Simulation summary

Calculations on tetragonal MgTaN$_2$ (1 1 0) (space group P4/mmm) (4.4 Å film) with PET-OMAD-S (machine-learned potential) yield a γ$_{surf}$ of 1.14 J/m2.
With PET-OMat-S (machine-learned potential), we obtain for LiCoAs (space group P4/nmm) an E$_f$ of -0.51 eV/atom.
With MACE-MPA-0 (machine-learned potential), we obtain for orthorhombic YTaSi$_2$ (0 1 0) (space group Pmc2$_1$) (15.9 Å film) a γ$_{surf}$ of 1.59 J/m2.
With PBE+D3(BJ), we obtain for a sheet of ZrMoS4 (space group Cm) (2 layers) a work function Φ of 6.16 eV.
Calculations on a phosphorus dopant on an arsenic site in trigonal Al$_2$AsSb (space group P3m1) (1 in 9) with LAK (remark: doubtful: it includes the strain energy of another functional's geometry) yield an energy of substitution of -0.11 eV.
Calculations on hexagonal TiNb$_4$AlC$_2$ (space group P$\bar{6}$m2) with DFT (PBEsol) yield an average volume per atom of 14.5 Å3/atom.
Calculations on tetragonal Bi$_2$O$_2$Te (space group I4/mmm) with PBE+D4 yield a DOS near E$_F$ (about ±0.2 eV) of 0.056 states/eV per atom.
With PET-OMat-S (machine-learned potential), we obtain for tetragonal Ta$_8$CoNi$_3$ (space group P422) an average volume per atom of 15.6 Å3/atom.
Calculations on cubic K$_3$TlCl$_4$ (space group Pm$\bar{3}$m) with DFT (PBEsol) yield a hole eff. mass (directional harmonic avg.) of 0.372 m0, a Voigt–Reuss–Hill shear modulus of 10.70 GPa, a VRH Young's modulus of 27.84 GPa, a largest normal-mode wavenumber at the simulation cell's Brillouin-zone center of 149.2 cm^-1, an E$_{mix}$ (ref. KCl and TlCl, both Fm$\bar{3}$m) of -5.675 meV/atom and a Poisson's ratio (Voigt–Reuss–Hill average) of 0.301.
Calculations on delta-AuSn (10$\bar{1}$0) (15.3 Å film) with DFT (PBE) yield a DOS near E$_F$ (about ±0.2 eV) of 0.440 states/eV per atom.
Calculations on a germanium dopant on an aluminum site in wurtzite AlN (space group P6$_3$mc) (1 in 24) with vdW-DF-cx yield a net magnetic moment of the simulation cell (spin only) of 0.926 Bohr magnetons and a largest atomic spin magnetic moment of 0.223 Bohr magnetons.
With LAK, we obtain for Pb substituting for As (site 2 of 2) in Nb3AsP2 (space group Imm2) (16.7% Pb) a DOS near E$_F$ (about ±0.4 eV) of 0.266 states/eV per atom.